[B3LYP-D4/C-PCM with no outer waters] aqueous [LaF4(OH)]²⁻, trigonal bipyramidal, singlet: length of the shortest La–F bond = 2.343 Å, maximum bond length r_max(La–F) = 2.379 Å, lanthanum–hydroxide bond length = 2.416 Å